Simulation summary

crystal & method & remark & result \\
\hline
amorphous Ge32As5Se63 & r²SCAN+rVV10 & a learned potential made the glass & ρ 4.259 g cm⁻³; elastic modulus 17.1 GPa; mean coordination 2.67; bond length (mean) 2.391 Å; ΔE$_{f}$ -0.179 eV/atom \\
amorphous Fe61P21Co18 & r²SCAN & a learned potential made the glass & ρ 7.312 g cm⁻³; mean coordination 12.2; bond length (mean) 2.545 Å; ΔE$_{f}$ -0.127 eV/atom \\
amorphous In61Zn24Sn10Hf5 oxide & r²SCAN+rVV10 & a learned potential made the glass & ρ 6.794 g cm⁻³; elastic modulus 108 GPa; average cation coordination 5.32; bond length (mean) 2.112 Å; ΔE$_{f}$ -1.85 eV/atom \\
glassy Si$_{0.61}$La$_{0.34}$Al$_{0.05}$O$_{0.62}$N$_{0.79}$ & r²SCAN+rVV10 & a learned potential made the glass & ρ 4.398 g cm⁻³; elastic modulus 120 GPa; average cation coordination 4.96; bond length (mean) 2.120 Å; ΔE$_{f}$ -2.19 eV/atom \\
glassy HfO$_{2}$-ZrO$_{2}$-Al$_{2}$O$_{3}$-SiO$_{2}$ (molar ratio 46.2:33.3:7.5:12.9) & r²SCAN+rVV10 & a learned potential made the glass & ρ 6.640 g cm⁻³; elastic modulus 135 GPa; average cation coordination 5.85; bond length (mean) 2.042 Å; ΔE$_{f}$ -3.54 eV/atom \\
glassy B$_{0.67}$Al$_{0.33}$O$_{1.04}$N$_{0.31}$ & r²SCAN+rVV10 & a learned potential made the glass & ρ 2.353 g cm⁻³; elastic modulus 95.8 GPa; average cation coordination 3.51; bond length (mean) 1.580 Å; ΔE$_{f}$ -2.31 eV/atom \\
glassy La$_{2}$O$_{3}$-SiO$_{2}$ (molar ratio 47.1:52.9) & r²SCAN+rVV10 & a learned potential made the glass & ρ 5.161 g cm⁻³; elastic modulus 76.7 GPa; average cation coordination 6.00; bond length (mean) 2.300 Å; ΔE$_{f}$ -3.53 eV/atom \\
glassy HfO$_{2}$-Al$_{2}$O$_{3}$ (molar ratio 71:29) & r²SCAN+rVV10 & a learned potential made the glass & ρ 7.236 g cm⁻³; elastic modulus 163 GPa; average cation coordination 5.65; bond length (mean) 1.997 Å; ΔE$_{f}$ -3.52 eV/atom \\
amorphous Hf37Si27Al20Zr16 oxide & r²SCAN+rVV10 & a learned potential made the glass & ρ 5.768 g cm⁻³; elastic modulus 122 GPa; average cation coordination 5.32; bond length (mean) 1.965 Å; ΔE$_{f}$ -3.38 eV/atom \\
glassy Si$_{0.54}$B$_{0.46}$O$_{0.9}$N$_{0.58}$ & r²SCAN+rVV10 & a learned potential made the glass & ρ 2.308 g cm⁻³; elastic modulus 93.1 GPa; average cation coordination 3.51; bond length (mean) 1.573 Å; ΔE$_{f}$ -1.99 eV/atom \\
amorphous Zr85Sc10Ta5 oxide & r²SCAN+rVV10 & a learned potential made the glass & ρ 5.601 g cm⁻³; elastic modulus 139 GPa; average cation coordination 6.53; bond length (mean) 2.123 Å; ΔE$_{f}$ -3.64 eV/atom \\
glassy Y$_{0.46}$Hf$_{0.38}$Al$_{0.16}$O$_{0.93}$N$_{0.5}$ & r²SCAN+rVV10 & a learned potential made the glass & ρ 6.682 g cm⁻³; elastic modulus 130 GPa; average cation coordination 5.57; bond length (mean) 2.185 Å; ΔE$_{f}$ -2.95 eV/atom \\
glassy SiO$_{2}$-MgO-Al$_{2}$O$_{3}$ (molar ratio 62.5:33.3:4.2) & r²SCAN+rVV10 & a learned potential made the glass & ρ 2.606 g cm⁻³; elastic modulus 83.0 GPa; average cation coordination 4.25; bond length (mean) 1.786 Å; ΔE$_{f}$ -2.99 eV/atom \\
glassy Se$_{42}$Ge$_{31}$As$_{22}$Sn$_{5}$ & r²SCAN+rVV10 & a learned potential made the glass & ρ 4.814 g cm⁻³; elastic modulus 30.9 GPa; mean coordination 2.94; bond length (mean) 2.482 Å; ΔE$_{f}$ -0.103 eV/atom \\
glassy Hf$_{0.67}$Mg$_{0.33}$O$_{1.36}$N$_{0.2}$ & r²SCAN+rVV10 & a learned potential made the glass & ρ 8.106 g cm⁻³; elastic modulus 153 GPa; average cation coordination 5.73; bond length (mean) 2.090 Å; ΔE$_{f}$ -3.24 eV/atom \\
glassy SiO$_{2}$-La$_{2}$O$_{3}$ (molar ratio 97.4:2.6) & r²SCAN+rVV10 & a learned potential made the glass & ρ 2.380 g cm⁻³; elastic modulus 62.6 GPa; average cation coordination 4.06; bond length (mean) 1.668 Å; ΔE$_{f}$ -3.00 eV/atom \\
glassy Se$_{42}$Te$_{25}$As$_{22}$Ge$_{11}$ & r²SCAN+rVV10 & a learned potential made the glass & ρ 4.739 g cm⁻³; elastic modulus 16.0 GPa; mean coordination 2.45; bond length (mean) 2.496 Å; ΔE$_{f}$ -0.0383 eV/atom \\
amorphous Hf56Al30Si14 oxide & r²SCAN+rVV10 & a learned potential made the glass & ρ 6.889 g cm⁻³; elastic modulus 138 GPa; average cation coordination 5.57; bond length (mean) 1.985 Å; ΔE$_{f}$ -3.46 eV/atom \\
amorphous Fe61B33Nb6 & r²SCAN & a learned potential made the glass & ρ 7.180 g cm⁻³; mean coordination 11.8; bond length (mean) 2.418 Å; ΔE$_{f}$ -0.0500 eV/atom \\
glassy Al$_{2}$O$_{3}$-SiO$_{2}$-HfO$_{2}$-SrO (molar ratio 48.1:19.3:17.8:14.8) & r²SCAN+rVV10 & a learned potential made the glass & ρ 4.030 g cm⁻³; elastic modulus 120 GPa; average cation coordination 4.80; bond length (mean) 1.950 Å; ΔE$_{f}$ -3.27 eV/atom \\
glassy Te$_{66}$As$_{17}$Ge$_{11}$Ga$_{6}$ & r²SCAN+rVV10 & a learned potential made the glass & ρ 5.381 g cm⁻³; elastic modulus 20.5 GPa; mean coordination 2.63; bond length (mean) 2.671 Å; ΔE$_{f}$ 0.0295 eV/atom \\
glassy Se$_{51}$Ge$_{33}$Te$_{16}$ & r²SCAN+rVV10 & a learned potential made the glass & ρ 4.532 g cm⁻³; elastic modulus 18.2 GPa; mean coordination 2.66; bond length (mean) 2.444 Å; ΔE$_{f}$ -0.143 eV/atom \\
glassy La$_{0.61}$Al$_{0.39}$O$_{0.61}$N$_{0.59}$ & r²SCAN+rVV10 & a learned potential made the glass & ρ 5.362 g cm⁻³; elastic modulus 91.7 GPa; average cation coordination 5.21; bond length (mean) 2.309 Å; ΔE$_{f}$ -2.45 eV/atom \\
glassy Se$_{50.5}$Ge$_{29.5}$As$_{20}$ & a learned potential & - & ρ 4.349 g cm⁻³; atomic density (N) 34.33 atoms/nm³; mean coordination number ⟨r⟩ 2.799 \\